DFT results

Cl on O's site in amorphous In-Zn oxide (In:Zn = 2:1), at an O site originally bonded to In at 2.11 Å, In at 2.14 Å, In at 2.16 Å, Zn at 2.39 Å by r2SCAN meta-GGA (remark: a learned potential made the glass; not checked against measurements; one site in one model; in a larger cell the conduction band may take its electrons; includes a lasting rearrangement of the glass) → (+1/-1) defect level below the bottom of the conduction band -0.86 eV
initially pristine wurtzite-phase ZnO (10-10) after 1 O → 2 Br exchange at 3.0 O per nm², removal of one surface atom as ZnBr2(g), periodic surface cell, 1.34 nm² in area by RPBE//r²SCAN+rVV10 (remark: not checked against measurements; a rebuilt layer, which a real surface needn't reach; an upper bound) → removal energy of the most easily removed site found, with surface species providing any ligands 1.22 eV
fcc Cu(111) / W-terminated W5Si3-type W5Si3(110) junction, layers bottom-up, 12:2 surface cells, max. strain 1.8%, close-packed directions parallel by DFT (PBEsol) (remark: the same calculation in r2SCAN missed its lab check; an idealized interface; a lower structure may exist) → W<sub>ad</sub> (W<sub>5</sub>Si<sub>3</sub> on Cu) 3.81 J/m2
gas-phase reaction Al(CH3CH(CH3)O)(CH3)2 → Al(CH3CH(CH3)O)(CH3) + CH3 by a collision-limit estimate on CCSD(T)//PBE0-D3(BJ) with Lindemann falloff (remark: not checked against measurements) → lg(k<sub>upper</sub> / s⁻¹) at 300 °C, 100 Pa of N<sub>2</sub> -13.4
planar-constrained hexagonal h-ZnO with 33.3% of the cations replaced by Ca, stress-free, Zn<sub>32</sub>Ca<sub>16</sub>O<sub>48</sub> SQS supercell, one configuration by HSE06 on r²SCAN+rVV10 geometries (remark: this method missed its lab check) → computed E<sub>g</sub> (counting any defect levels) 3.24 eV
amorphous In-Ga-Zn oxide (In:Ga:Zn = 1:1:4), O atom (bonded to 4 Zn; 3.17 Å from the defect) at an O vacancy holding two H (charge +2; as one H on metal and a hydroxyl; the missing O was bonded to 4 Zn; nearest metals Zn at 2.0 Å, Zn at 2.3 Å, Zn at 2.3 Å, Zn at 2.3 Å and Zn at 3.5 Å) by r2SCAN meta-GGA (remark: such values missed their lab check; a learned potential made the glass) → C_Q(¹⁷O) -3.11 MHz, η<sub>Q</sub> 0.34
Ir deposition on an Ir(211) substrate by thermal ALD with sequential exposures to IrF<sub>6</sub> and then CH<sub>3</sub>OH, doses: 10 Pa for 2 s then 100 Pa for 10 s, with 5 s purges by a mean-field microkinetic model on r²SCAN+rVV10//rev-vdW-DF2 (worse than guessing on published processes) (remark: this model missed its lab check; every site acts as a step edge in the model; etching, with solid C favoured; that may be false, as this functional puts deposition too far uphill) → net Ir GPC at 400 °C -15 atoms/nm²
OH⁻-induced indium–nitrogen bond scission in [In(OH)<sub>3</sub>–NH<sub>2</sub>]⁻(aq) (a molecular model of InN under basic conditions), 3 extra explicit H2O, [etchant] = 1 M, hydrolysis pathway by LC-ωPBE-D3(BJ)/SMD//B3LYP-D4 (remark: this method missed its lab check; continuum solvation is poor at so high a charge; the metal has fewer neighbors than in many solids, so may react far more easily than its film; the metal may hold too few waters; ωB97M-V's barriers on metals are below measured ones) → ΔG‡(25 °C, largest rise from reactants or any earlier minimum) 22.5 kJ/mol, log10(k<sub>Eyring</sub>/s⁻¹) per bond at 25 °C with 1 mol/L etchant 8.9
HfZrO4 (Cmmm), La on Hf's site by r²SCAN with HSE06 band edges + a polaron self-interaction correction (remark: such peaks were too low in GaN; this method missed its lab check on levels) → PL peak position for radiative electron capture by the 0 charge state 3.44 eV
aqueous equilibrium [WO2(O2)(OH)]⁻ + H2O2 ⇌ [WO(O2)2(OH)(H2O)]⁻, ligand, in any protonation state: peroxide by r²SCAN-D4/SMD//B3LYP-D4 with no outer waters (remark: not checked against measurements, and ωB97M-V/SMD's mean absolute error on binding constants is 8.1 log units) → common logarithm of the reaction equilibrium constant at 25 °C 6.8
amorphous In-Ga-Zn oxide (In:Ga:Zn = 2:3:1), nearest metal to an H on metal at an O vacancy holding one H (charge -1; with two electrons trapped on metals) by HSE06 ΔSCF on r²SCAN geometries (remark: not checked against measurements; a learned potential made the glass; without the cell's charged background, about 0.2 eV higher per unit of positive charge; most sites may ionize in a larger cell; some sites include a lasting rearrangement of the glass; most sites are probably less stable than at charge +1) → ΔE<sub>B</sub>(Ga 2p) relative to the Ga average in the defect-free film (mean of 6 sites where the atom is Ga) -0.11 eV, minimum Ga 2p core-level binding-energy shift over 6 Ga sites (relative to the Ga mean in the defect-free film) -0.45 eV, Ga 2p BE shift vs. the defect-free film's Ga mean (highest of 6 sites occupied by Ga) 0.32 eV
4H-silicon carbide, technetium at the silicon position (Tc<sub>Si</sub>), hexagonal Si site, spin moment 1 μB in charge state 0 and 0 μB in charge state -1 by r2SCAN meta-GGA → configuration-coordinate difference ΔQ between the q = 0 and q = -1 equilibrium geometries 0.63 amu^½ Å, ΔR<sub>max</sub> between charge states 0 and -1 0.06 Å